Computed values

Formula; System; Functional; Remark; Result
non-crystalline Ga-Zn oxide of metal composition Ga:Zn = 2:1; "O atom (bonded to 3 Ga; 2.37 Å from the defect) at interstitial H (charge -1; as a hydroxyl; nearest metals Zn at 2.2 Å, Zn at 2.5 Å, Ga at 2.5 Å, Ga at 2.7 Å and Ga at 2.7 Å)"; r²SCAN; "such values missed their lab check; a learned potential made the glass; the structure isn't a minimum in HSE06; metals trap two of the electrons; includes a lasting rearrangement of the glass"; "quadrupole coupling C_Q of ¹⁷O 5.13 MHz; field-gradient asymmetry η 0.16"
amorphous In-Ga-Zn oxide (In:Ga:Zn = 2:1:3); "O atom (bonded to 4 Zn; 3.16 Å from the defect) at an O vacancy (charge +2; the missing O was bonded to 1 Ga and 3 Zn; nearest metals Zn at 2.3 Å, Zn at 2.4 Å, Zn at 2.6 Å, Ga at 3.0 Å and Zn at 3.4 Å)"; r²SCAN; "such values missed their lab check; a learned potential made the glass"; "quadrupole coupling C_Q of ¹⁷O -3.35 MHz; field-gradient asymmetry η 0.32"
amorphous In-Ga oxide (In:Ga = 1:5); "O atom (bonded to 1 In and 2 Ga; 2.90 Å from the defect) at an O vacancy holding one H (charge -1; as H on metal; the missing O was bonded to 1 In and 2 Ga; nearest metals Ga at 1.4 Å, Ga at 1.6 Å, In at 2.4 Å, Ga at 2.8 Å and Ga at 3.4 Å)"; HSE06 on r²SCAN geometries; "such values missed their lab check; a learned potential made the glass; metals trap two of the electrons, and in HSE06 such forms are almost never as stable as charge +1"; quadrupole coupling C_Q of ¹⁷O 6.17 MHz
non-crystalline In-Zn oxide of metal composition In:Zn = 1:2; "O atom (bonded to 1 In and 3 Zn; 3.54 Å from the defect) at an O vacancy (charge +2; the missing O was bonded to 4 Zn; nearest metals Zn at 2.0 Å, Zn at 2.1 Å, Zn at 2.3 Å, Zn at 2.5 Å and Zn at 3.5 Å)"; r²SCAN; "such values missed their lab check; a learned potential made the glass; includes a lasting rearrangement of the glass"; "quadrupole coupling C_Q of ¹⁷O -1.65 MHz; field-gradient asymmetry η 0.74"
non-crystalline Ga-Zn oxide of metal composition Ga:Zn = 1:2; O atom (bonded to 3 Ga at 1.83 to 1.88 Å), defect-free quenched configuration #3; HSE06 on r²SCAN geometries; "such values missed their lab check; a learned potential made the glass"; quadrupole coupling C_Q of ¹⁷O 5.42 MHz
non-crystalline In-Ga oxide of metal composition In:Ga = 1:1; "O atom (bonded to 3 Ga; 3.01 Å from the defect) at an O vacancy holding one H (charge +1; as H on metal; the missing O was bonded to 3 In and 1 Ga; nearest metals Ga at 1.9 Å, In at 2.3 Å, In at 2.6 Å, In at 2.7 Å and Ga at 3.6 Å)"; LAK on r²SCAN geometries; "such values missed their lab check; a learned potential made the glass"; quadrupole coupling C_Q of ¹⁷O 6.64 MHz
amorphous multicomponent oxide with In, Ga and Zn cations in a mole ratio of 3:1:1; "O atom (bonded to 3 In and 1 Zn; 3.71 Å from the defect) at interstitial H (charge +1; as a hydroxyl; nearest metals Ga at 2.4 Å, In at 2.6 Å, In at 2.7 Å, Zn at 2.8 Å and In at 3.0 Å)"; LAK on r²SCAN geometries; "such values missed their lab check; a learned potential made the glass"; quadrupole coupling C_Q of ¹⁷O 2.49 MHz
amorphous multicomponent oxide with In, Ga and Zn cations in a mole ratio of 1:3:6; "O atom (bonded to 1 Ga and 2 Zn; 2.99 Å from the defect) at an O vacancy (charge 0; the missing O was bonded to 1 Ga and 3 Zn; nearest metals Ga at 1.6 Å, Zn at 1.6 Å, Zn at 2.1 Å, Zn at 2.4 Å and Ga at 3.4 Å)"; r²SCAN; "such values missed their lab check; a learned potential made the glass"; "quadrupole coupling C_Q of ¹⁷O 4.93 MHz; field-gradient asymmetry η 0.62"
amorphous multicomponent oxide with In, Ga and Zn cations in a mole ratio of 3:2:1; "O atom (bonded to 2 In and 1 Ga; 3.36 Å from the defect) at an O vacancy holding one H (charge +1; as H on metal; the missing O was bonded to 3 In; nearest metals In at 2.0 Å, In at 2.5 Å, In at 3.2 Å, In at 3.3 Å and Ga at 3.5 Å)"; LAK on r²SCAN geometries; "such values missed their lab check; a learned potential made the glass"; quadrupole coupling C_Q of ¹⁷O 5.55 MHz
amorphous multicomponent oxide with In, Ga and Zn cations in a mole ratio of 5:1:6; O atom (bonded to 2 In and 2 Zn at 2.00 to 2.50 Å), defect-free quenched configuration #6; HSE06 on r²SCAN geometries; "such values missed their lab check; a learned potential made the glass"; quadrupole coupling C_Q of ¹⁷O 2.40 MHz
amorphous Ga-Zn oxide (Ga:Zn = 5:1); "O atom (bonded to 3 Ga; 3.18 Å from the defect) at an O vacancy (charge 0; the missing O was bonded to 2 Ga and 1 Zn; nearest metals Ga at 1.6 Å, Ga at 1.7 Å, Zn at 2.6 Å, Ga at 3.0 Å and Ga at 3.3 Å)"; r²SCAN; "such values missed their lab check; a learned potential made the glass"; "quadrupole coupling C_Q of ¹⁷O 4.35 MHz; field-gradient asymmetry η 0.75"
non-crystalline In-Zn oxide of metal composition In:Zn = 1:3; "O atom (bonded to 5 Zn; 3.91 Å from the defect) at interstitial H (charge -1; as a hydroxyl; nearest metals Zn at 2.3 Å, Zn at 2.5 Å, Zn at 2.7 Å, In at 2.7 Å and In at 2.7 Å)"; LAK on r²SCAN geometries; "such values missed their lab check; a learned potential made the glass; it may ionize in a larger cell; metals trap two of the electrons, and in HSE06 such forms are almost never as stable as charge +1"; quadrupole coupling C_Q of ¹⁷O 2.67 MHz
non-crystalline In-Zn oxide of metal composition In:Zn = 2:1; "O atom (bonded to 3 In and 1 Zn; 2.84 Å from the defect) at interstitial H (charge -1; as a hydroxyl; nearest metals In at 2.5 Å, Zn at 2.5 Å, In at 2.6 Å, In at 2.7 Å and In at 3.0 Å)"; LAK on r²SCAN geometries; "such values missed their lab check; a learned potential made the glass; it may ionize in a larger cell; metals trap two of the electrons, and in HSE06 such forms are almost never as stable as charge +1"; quadrupole coupling C_Q of ¹⁷O 3.62 MHz
amorphous Ga2O3 (a-Ga2O3); "O atom (bonded to 3 Ga; 3.10 Å from the defect) at interstitial H (charge -1; as a hydroxyl; nearest metals Ga at 2.5 Å, Ga at 2.5 Å, Ga at 2.8 Å, Ga at 2.9 Å and Ga at 3.1 Å)"; HSE06 on r²SCAN geometries; "such values missed their lab check; a learned potential made the glass; metals trap two of the electrons"; quadrupole coupling C_Q of ¹⁷O 6.06 MHz
non-crystalline In-Ga oxide of metal composition In:Ga = 1:2; "O atom (bonded to 3 In; 2.79 Å from the defect) at interstitial H (charge +1; as a hydroxyl; nearest metals In at 2.5 Å, In at 2.5 Å, In at 2.7 Å, Ga at 2.7 Å and Ga at 2.7 Å)"; LAK on r²SCAN geometries; "such values missed their lab check; a learned potential made the glass"; quadrupole coupling C_Q of ¹⁷O 4.90 MHz
amorphous multicomponent oxide with In, Ga and Zn cations in a mole ratio of 10:1:1; "O atom (bonded to 4 In; 2.60 Å from the defect) at interstitial H (charge +1; as a hydroxyl; nearest metals Zn at 2.5 Å, In at 2.7 Å, In at 2.8 Å, In at 2.8 Å and In at 3.4 Å)"; HSE06 on r²SCAN geometries; "such values missed their lab check; a learned potential made the glass"; quadrupole coupling C_Q of ¹⁷O 3.06 MHz
amorphous multicomponent oxide with In, Ga and Zn cations in a mole ratio of 1:4:1; "O atom (bonded to 1 In and 3 Ga; 3.20 Å from the defect) at an O vacancy (charge +2; the missing O was bonded to 3 Ga; nearest metals Ga at 1.6 Å, Ga at 2.3 Å, Ga at 3.0 Å, Ga at 3.2 Å and Ga at 3.3 Å)"; r²SCAN; "such values missed their lab check; a learned potential made the glass; includes a lasting rearrangement of the glass"; "quadrupole coupling C_Q of ¹⁷O -3.55 MHz; field-gradient asymmetry η 0.52"
amorphous multicomponent oxide with In, Ga and Zn cations in a mole ratio of 2:1:2; "O atom (bonded to 1 In and 3 Zn; 3.51 Å from the defect) at interstitial H (charge -1; as a hydroxyl; nearest metals Zn at 2.4 Å, Zn at 2.5 Å, In at 2.7 Å, In at 2.9 Å and In at 3.0 Å)"; HSE06 on r²SCAN geometries; "such values missed their lab check; a learned potential made the glass; it may ionize in a larger cell; metals trap two of the electrons, and in HSE06 such forms are almost never as stable as charge +1; includes a lasting rearrangement of the glass"; quadrupole coupling C_Q of ¹⁷O 2.91 MHz
amorphous multicomponent oxide with In, Ga and Zn cations in a mole ratio of 3:1:2; "O atom (bonded to 2 In, 1 Ga and 1 Zn; 3.49 Å from the defect) at interstitial H (charge -1; as a hydroxyl; nearest metals Ga at 2.6 Å, In at 2.7 Å, In at 2.7 Å, Zn at 2.8 Å and Zn at 2.8 Å)"; LAK on r²SCAN geometries; "such values missed their lab check; a learned potential made the glass; metals trap two of the electrons, and in HSE06 such forms are almost never as stable as charge +1; includes a lasting rearrangement of the glass"; quadrupole coupling C_Q of ¹⁷O 2.73 MHz
amorphous multicomponent oxide with In, Ga and Zn cations in a mole ratio of 5:1:3; "O atom (bonded to 2 In and 2 Zn; 3.68 Å from the defect) (the higher in coupling of 2 such) at interstitial H (charge -1; as a hydroxyl; nearest metals Zn at 2.5 Å, Zn at 2.8 Å, In at 2.8 Å, In at 2.8 Å and Zn at 2.8 Å)"; HSE06 on r²SCAN geometries; "such values missed their lab check; a learned potential made the glass; it may ionize in a larger cell; metals trap two of the electrons, and in HSE06 such forms are almost never as stable as charge +1; includes a lasting rearrangement of the glass; the sign means little, as η is near 1"; quadrupole coupling C_Q of ¹⁷O 2.56 MHz
amorphous multicomponent oxide with In, Ga and Zn cations in a mole ratio of 1:2:1; "O atom (bonded to 2 Ga and 1 Zn; 3.17 Å from the defect) at an O vacancy with one H 3.5 Å away (charge -1; as H on metal; the missing O was bonded to 1 In and 2 Ga; the metals nearest to the vacant site are In at 1.5 Å, Ga at 1.7 Å, In at 2.6 Å, Ga at 2.9 Å and Ga at 3.2 Å)"; HSE06 on r²SCAN geometries; "such values missed their lab check; a learned potential made the glass; metals trap two of the electrons, and in HSE06 such forms are almost never as stable as charge +1"; quadrupole coupling C_Q of ¹⁷O 3.95 MHz
amorphous Ga-Zn oxide (Ga:Zn = 1:1); "O atom (bonded to 1 Ga and 2 Zn; 2.97 Å from the defect) at interstitial H (charge +1; as a hydroxyl; nearest metals Zn at 2.4 Å, Zn at 2.5 Å, Zn at 2.5 Å, Ga at 3.0 Å and Zn at 3.0 Å)"; LAK on r²SCAN geometries; "such values missed their lab check; a learned potential made the glass"; quadrupole coupling C_Q of ¹⁷O 4.30 MHz
amorphous multicomponent oxide with In, Ga and Zn cations in a mole ratio of 2:3:1; O atom (bonded to 1 In, 2 Ga and 1 Zn at 1.88 to 2.33 Å), defect-free quenched configuration #6; HSE06 on r²SCAN geometries; "such values missed their lab check; a learned potential made the glass"; quadrupole coupling C_Q of ¹⁷O 4.19 MHz
non-crystalline Ga-Zn oxide of metal composition Ga:Zn = 1:5; "O atom (neighbours Ga at 1.83 Å (which has 4 O), Zn at 1.90 Å (4 O), Zn at 2.09 Å (3 O); 2.58 Å from the defect) at an O vacancy with one H 2.1 Å away (charge -1; as H on metal; the missing O was bonded to 1 Ga and 2 Zn; the metals nearest to the vacant site are Ga at 1.4 Å, Zn at 1.7 Å, Zn at 1.7 Å, Zn at 2.9 Å and Ga at 3.2 Å)"; r²SCAN; "such values missed their lab check; a learned potential made the glass; metals trap two of the electrons, and in HSE06 such forms are almost never as stable as charge +1"; "quadrupole coupling C_Q of ¹⁷O 4.38 MHz; field-gradient asymmetry η 0.73"
amorphous multicomponent oxide with In, Ga and Zn cations in a mole ratio of 1:1:2; "O atom (bonded to 2 In and 2 Zn; 3.96 Å from the defect) at interstitial H (charge -1; as H on metal; nearest metals Zn at 1.8 Å, Zn at 1.8 Å, Zn at 2.5 Å, Zn at 2.7 Å and In at 3.0 Å)"; LAK on r²SCAN geometries; "such values missed their lab check; a learned potential made the glass; usually not the lowest form at this charge"; quadrupole coupling C_Q of ¹⁷O -2.01 MHz
non-crystalline In-Ga oxide of metal composition In:Ga = 2:1; O atom (bonded to 3 In at 2.04 to 2.10 Å), defect-free quenched configuration #8; HSE06 on r²SCAN geometries; "such values missed their lab check; a learned potential made the glass"; quadrupole coupling C_Q of ¹⁷O 4.62 MHz
amorphous In-Ga-Zn oxide (In:Ga:Zn = 1:3:2); "O atom (bonded to 2 Ga and 1 Zn; 2.44 Å from the defect) at an O vacancy (charge 0; the missing O was bonded to 3 Ga; nearest metals Ga at 1.6 Å, Ga at 2.5 Å, Zn at 2.6 Å, Ga at 2.6 Å and Ga at 3.3 Å)"; HSE06 on r²SCAN geometries; "such values missed their lab check; a learned potential made the glass"; quadrupole coupling C_Q of ¹⁷O 5.10 MHz
amorphous In-Zn oxide (In:Zn = 5:1); "O atom (bonded to 4 In; 2.90 Å from the defect) at interstitial H (charge +1; as a hydroxyl; nearest metals Zn at 2.3 Å, In at 2.4 Å, In at 2.4 Å, In at 2.6 Å and In at 3.7 Å)"; r²SCAN; "such values missed their lab check; a learned potential made the glass"; "quadrupole coupling C_Q of ¹⁷O -1.33 MHz; field-gradient asymmetry η 0.79"
non-crystalline In-Ga oxide of metal composition In:Ga = 3:1; "O atom (bonded to 4 In; 3.60 Å from the defect) at an O vacancy holding one H (charge -1; as H on metal; the missing O was bonded to 3 In and 1 Ga; nearest metals Ga at 1.7 Å, In at 1.9 Å, In at 2.4 Å, In at 2.5 Å and In at 3.6 Å)"; LAK on r²SCAN geometries; "such values missed their lab check; a learned potential made the glass; it may ionize in a larger cell; metals trap two of the electrons, and in HSE06 such forms are almost never as stable as charge +1"; quadrupole coupling C_Q of ¹⁷O 1.48 MHz
amorphous In-Ga-Zn oxide (In:Ga:Zn = 4:1:1); O atom (bonded to 4 In at 2.01 to 2.55 Å), defect-free, quenched sample 7; r²SCAN; "such values missed their lab check; a learned potential made the glass"; "quadrupole coupling C_Q of ¹⁷O 3.73 MHz; field-gradient asymmetry η 0.20"
amorphous multicomponent oxide with In, Ga and Zn cations in a mole ratio of 4:2:3; "O atom (bonded to 3 In; 2.53 Å from the defect) at an O vacancy holding two H (charge 0; as two H on metals; the missing O was bonded to 1 In, 1 Ga and 2 Zn; nearest metals Ga at 1.6 Å, Zn at 1.9 Å, In at 2.5 Å, Zn at 2.7 Å and Zn at 3.4 Å)"; LAK on r²SCAN geometries; "such values missed their lab check; a learned potential made the glass; the sign means little, as η is near 1"; quadrupole coupling C_Q of ¹⁷O -3.89 MHz
non-crystalline In-Zn oxide of metal composition In:Zn = 1:5; "O atom (bonded to 1 In and 3 Zn; 2.78 Å from the defect) at interstitial H (charge -1; as a hydroxyl; nearest metals Zn at 2.5 Å, Zn at 2.5 Å, Zn at 2.6 Å, Zn at 2.7 Å and In at 2.9 Å)"; LAK on r²SCAN geometries; "such values missed their lab check; a learned potential made the glass; it may ionize in a larger cell; metals trap two of the electrons, and in HSE06 such forms are almost never as stable as charge +1; includes a lasting rearrangement of the glass"; quadrupole coupling C_Q of ¹⁷O 1.62 MHz